Calculated properties

- Zn4As2Se (space group C2): r²SCAN+rVV10 density 5.60 g/cm3, E$_{hull}$ (compound itself excluded from the hull) 20 meV per atom, cohesive energy per atom 2.58 eV atom⁻¹
- manganese tin oxide Mn$_2$Sn$_2$O$_5$ (space group No. 2): r²SCAN+U+rVV10 density 5.78 g/cm3, E$_{hull}$ (compound itself excluded from the hull) 29 meV per atom
- Al$_2$MgO$_4$ spinel: r2SCAN density 3.58 g/cm3, E$_{hull}$ (compound itself excluded from the hull) -41 meV per atom, cohesive energy per atom 6.15 eV atom⁻¹; vs expt.: density 3.55 g/cm³ (spinel, given as specific gravity), cohesive energy 6.101 eV per atom
- La-Cr compound LaCr$_3$ (space group No. 12): r2SCAN density 5.81 g/cm3, E$_{hull}$ (compound itself excluded from the hull) 264 meV per atom, cohesive energy per atom 3.33 eV atom⁻¹, electronic density of states at the Fermi level N(E$_F$) 0.60 per eV per atom